DFT results

r2SCAN with HSE06 band edges predicts that Baᵢ in dibarium silicide [Pnma, no. 62] (under the most favorable growth conditions for the defect) (remark: further charges may be stable) has a formation energy with Fermi level at valence band top (charge +2) of 1.22 eV, a formation energy with Fermi level at valence band top (charge +1) of 1.51 eV and a formation energy with Fermi level at valence band top (charge 0) of 1.81 eV.
DFT (r2SCAN) predicts that BiLa₃O₃ [C2/m, no. 12] has a calculated least direct gap of 0.98 eV and a calculated band gap with spin-orbit coupling of 0.68 eV.